{"formula": "orthorhombic CuScSb₂S₅", "sg": "No. 36", "case": "Sc_Sb center, on the 4a site, fractional coordinates 0, 0.35, 0.78", "xc": "HSE06", "remark": "further charges may be stable", "(0/-2) CTL above the VBM [eV]": 1.54, "(0/-2) CTL below the CBM [eV]": 0.04}